According to BEEF-vdW, the (010) K2O7W2 surface [P21/c] (thickness t = 6.9 Å) has an ionization energy of 5.7 eV.